Computed values

crystal & space group & system & functional & remark & result \\
\hline
C10H10Cl2HgN6O2 & P-1 & - & r2SCAN+rVV10 & - & calculated minimum vertical band gap 2.564 eV \\
Pt7Ge & No. 225 & - & GFN1-xTB (tight binding) & - & elastic stiffness c11 168.3 GPa; elastic stiffness c12 153.9 GPa; elastic stiffness c44 -14.59 GPa \\
Sr2CdH6 & No. 164 & cell parameters taken from Sr2MgH6 & r2SCAN & - & calculated band gap 1.44 eV \\
Fe3Ni & P2/m & +2% uniaxial strain along [100], other dimensions held & PBEsol+DMFT & - & largest persistent d-electron local moment in the paramagnet 1.965 μB; largest instantaneous d-electron local moment 2.441 μB \\
Mg2Cd4Se5S & No. 1 & - & HSE06 & - & electron band mass 0.16 m_e \\
URhGa5 & No. 123 & uniaxial strain ε = +1.6% along [100] & HSE06 & - & calculated band gap 0.00 eV \\
BaSrFe2O6 & No. 123 & sheared by +4.5% between the [001] and [100] axes & OFR2 & doubtful & spin polarization near E_F -19.96 % \\
Ti7FeN2 & Fm-3m & - & PBEsol & not the ground state; without LO-TO splitting & top zone-centre optical mode 654 cm⁻¹ \\